r2SCAN predicts that orthorhombic ZrNb4Be2Si in Fmm2 (no spin) has a formation energy of -0.34 eV per atom.
r2SCAN predicts that LiRh2OsO6 in Pmn21 has a crystallographic density D_x of 7.88 g cm⁻³, a formation energy ΔE_cp relative to the most competing phases of 80 meV atom⁻¹, a cohesive energy E_c of 4.92 eV per atom and a DOS(E_F) of 0.11 per eV per atom.